Calculated properties

1. orthorhombic TiBa2O3H (Immm): BEEF-vdW enthalpy of formation -2.4 eV per atom
2. orthorhombic manganese tetraboride (Immm): PET-OMat-S (machine-learned potential) enthalpy of formation -0.3 eV per atom
3. monoclinic HgSn2BeSe4 (P2/m): r2SCAN (remark: doubtful: it includes the strain energy of another functional's geometry) enthalpy of formation -0.2 eV per atom
4. rhombohedral CrCs4SiBr12 (R-3m): r²SCAN+rVV10 (remark: doubtful: it includes the strain energy of another functional's geometry) enthalpy of formation -1.6 eV per atom